Formula; Space group; System; Functional; Change of the net moment by a vacancy [μB]
Ag2HgGeTe4; I-42m; neutral silver vacancy; r2SCAN+rVV10; 0.00
BiAl2Se4; P4/nnc; neutral Se vacancy; DFT (r2SCAN); 0.00
La4TaN5; I4; neutral nitrogen vacancy; DFT (r2SCAN); 1.06
Ca3IrO6; R-3; neutral oxygen vacancy; DFT (r2SCAN); 0.14